DFT results

Formula  Case  Method  Remark  Result
interface-adjacent H interstitial in the Al₂O₃/Al₀.₂₅Ga₀.₇₅N(0001) heterostructure  interface 2: amorphous Al₂O₃ on the (0001̄) N-terminated face of Al₀.₂₅Ga₀.₇₅N, site 4.6 Å into the Al₂O₃, bonded to 1 O at q = +1, to 1 Al at q = -1  TASK  one site in one model; its depth differs with its charge; the same calculation in HSE06 missed its lab check  +1/-1 trap level above the Al₀.₂₅Ga₀.₇₅N valence band edge 2.62 eV
V_N near the interfaces of Si₃N₄ on polar-terminated Al₀.₂₅Ga₀.₇₅N  within amorphous Si₃N₄, 5.5 Å from interface 1 (Al₀.₂₅Ga₀.₇₅N (0001), metal face, against Si₃N₄), 3 Si neighbours at the site  HSE06  one site in one model; the defect moves or rebonds away from this site; this method missed its lab check  +1/-1 trap level above the Al₀.₂₅Ga₀.₇₅N valence band edge 2.56 eV; energy from the +1/-1 defect transition level up to the Al₀.₂₅Ga₀.₇₅N CBM 1.16 eV; (+1/-1) charge transition level above the VBM of amorphous Si₃N₄ 2.04 eV; E_C − E_t (+1/-1, a-Si₃N₄) 2.41 eV
interstitial H near the interface of SiO2 on the polar faces of Al0.25Ga0.75N  1.5 Å into the amorphous SiO2 from interface 1, the metal face, (0001), of Al0.25Ga0.75N against SiO2, bonded to 1 O at charge +1, bonded to 1 Ga at charge -1  TASK  one site in one model; the same calculation in HSE06 missed its lab check  +1/-1 trap level above the Al₀.₂₅Ga₀.₇₅N valence band edge 2.11 eV